crystal	symmetry	case	functional	remark	result
Cd2Zn2Se2TeS	P3m1	-	optB88-vdW	-	formation energy -0.59 eV/atom
NiSbO3	P4mm	-	rev-vdW-DF2	-	density 6.742 g/cm³; mean distance to the nearest neighbour 1.970 Å; lattice constant a 3.697 Å; lattice constant c 4.116 Å; mean distance from the Ni site to its 5 nearest neighbours 1.893 Å
Co3PdSi8	Cmmm	-	SevenNet-l3i5 (machine-learned potential)	without LO-TO splitting	highest zone-center phonon 380 cm-1
Cd5Hg3S7Se	R3m	-	PBE+D3	-	volume 26.0 Å³/atom
ordered Sn$_{0.5}$Si$_{0.5}$C	P6$_{3}$mc	-	DFT (PBEsol)	without LO-TO splitting	highest zone-center phonon 885 cm-1
IrAl$_{3}$	Pm$\bar{3}$m	-	DFT (PBEsol)	-	formation energy -0.48 eV/atom
ZrSi$_{5}$N$_{8}$	I$\bar{4}$	under uniaxial strain of +1.6% in the [100] direction	GFN1-xTB (tight binding)	-	energy relative to the unstrained cell 0.858 meV/atom; uniaxial stress, positive in tension 1.564 GPa
ordered Ta$_{0.2}$Nb$_{0.8}$N	P$\bar{6}$m2	biaxial ε$_{∥}$ = +1.2%, (11$\bar{2}$0) plane	r2SCAN meta-GGA	-	density of states within about 0.2 eV of the Fermi level 0.058 states/eV per atom; energy relative to the unstrained cell 7.330 meV/atom; mean in-plane stress, positive in tension 8.840 GPa